DFT results

formula  functional  remark  result
Sb(0001)/Rb₂P₃(111) junction  r2SCAN+rVV10  this method failed a lab check: work of separation  ideal work of separation 0.295 J/m^2
interface between Pb(111) and TaN-terminated Ta₂N(101̄1) (ε-Fe2N type)  r2SCAN+rVV10  -  ideal work of separation 1.50 J/m^2; min(W_sep, 2γ_metal) 0.931 J/m^2; contact angle 0 °; separation between the metal and substrate slabs 2.23 Å
CuTe(001)/Bi₂GeO₅(100) junction, fit 2  r2SCAN+rVV10  -  shortest film–substrate distance 3.25 Å; interface dipole -0.298 eV
Lu₂O₃(100)/ZnGa₂S₄(100) heterojunction  r2SCAN+rVV10 with HSE06 band edges  -  VBO (Lu₂O₃ relative to ZnGa₂S₄) -1.08 eV; CBO (Lu₂O₃ relative to ZnGa₂S₄) 1.06 eV
BaF₂(110)/ZnTe(110) junction  r2SCAN+rVV10  -  ideal work of separation 0.533 J/m^2; shortest film–substrate distance 2.05 Å; interface dipole -2.21 eV
K₂PdCl₆(111)/ZnO(0001)B heterojunction, fit 2  r2SCAN+rVV10 with HSE06 band edges  -  VBO (K₂PdCl₆ relative to ZnO) -0.926 eV; CBO (K₂PdCl₆ relative to ZnO) -1.31 eV
I-42m Cu2ZnGeS4(103) on I-42d CuInS2(103), fit 2  r2SCAN+rVV10 with HSE06 band edges  -  VBO (Cu₂ZnGeS₄ relative to CuInS₂) 0.0684 eV; CBO (Cu₂ZnGeS₄ relative to CuInS₂) 0.542 eV
ZrSiO₄(100)/NaHoS₂(0001) junction  r2SCAN+rVV10  -  ideal work of separation 0.339 J/m^2; shortest film–substrate distance 2.33 Å; interface dipole 0.514 eV
a-B₀.₈Sr₀.₂O₁.₄/4H-SiC gate stack  r2SCAN with hybrid band edges  a learned potential made the glass  valence-edge offset (barrier for holes) 3.13 eV
Ag₂BaS₂(0001)/HfO₂(010) [Pbca] junction  r2SCAN+rVV10  -  ideal work of separation 0.699 J/m^2; shortest film–substrate distance 2.28 Å; interface dipole -0.334 eV
MoSeTe on PtSeS  r2SCAN+rVV10 with HSE06 band edges  -  CBO (MoSeTe relative to PtSeS) 1.00 eV
MoNb/a-Al₂O₃ stack  r²SCAN  a learned potential made the glass; this method failed a lab check: effective work function on HfO₂  effective work function (EWF) 3.97 eV
Pm-3m BaSnO3(100) on Pm-3m Mg3NF3(100)  r2SCAN+rVV10  -  ideal work of separation 3.34 J/m^2; shortest film–substrate distance 2.06 Å; interface dipole 0.682 eV
Mo(110)/t-ZrO₂(100) junction  r2SCAN+rVV10  -  shortest film–substrate distance 2.22 Å; interface dipole 1.94 eV
monolayer GaSe on CoSi2(110)  r2SCAN+rVV10  -  unrelaxed work of adhesion 0.388 J/m^2; sheet-to-surface distance 2.95 Å; WF of the contact 5.02 eV; vacuum level change (sheet-covered minus bare surface) -0.688 eV
NaF(100)/triclinic HfZrO₄(001) [baddeleyite (001)] heterojunction  r2SCAN+rVV10 with HSE06 band edges  -  VBO (NaF relative to HfZrO₄) -2.42 eV; CBO (NaF relative to HfZrO₄) 1.04 eV